Calculated properties

Task: estimate the optB88-vdW result for PbZn3Se2Te2 in Pmm2 (on the lattice of CdZn3Se2Te2) (remark: doubtful).
Answer: hole mass (harmonic mean over directions) 0.329 m_e